Calculations on Fe2Co2Zn in R-3m, no. 166 with r2SCAN yield an energetic preference for ferromagnetism over the lowest-lying alternative ordering of 161 meV per magnetic atom.